First-principles data

α-cristobalite SiO$_2$(101) surface with 4.9 single silanol groups per nm², band of the wag of CH2 bonded to C and O (the higher in wavenumber of 2 such; one mode per cell) at the reacting site after the step O-HfCl3* + glycol → O-HfCl2(OCH2CH2OH)* + HCl (earlier: HfCl4 binds at O-H and loses Cl as HCl), 1.6 nm² surface cell; r2SCAN+rVV10 (remark: the product may have lower forms); relative weight of the specified vibration in the band 76 %